low-density a-InGaZnO4 (ρ = 5.53 g/cm³), Ga atom (bonded to 4 O; 3.11 Å from the defect) at an O vacancy holding two H (charge 0; as two H on metals; the missing O was bonded to 2 In and 2 Zn; nearest metals In at 2.0 Å, Zn at 2.2 Å, In at 2.3 Å, Zn at 2.5 Å and Zn at 3.5 Å) by r2SCAN meta-GGA (remark: not checked against measurements; a learned potential made the glass; with the core hole its sign may differ) => initial-state contribution to the Ga 1s binding energy shift from the average over Ga atoms in the defect-free film -0.05 eV, initial-state chemical shift of the Ga 1s XPS binding energy from the same atom's defect-free value 0.15 eV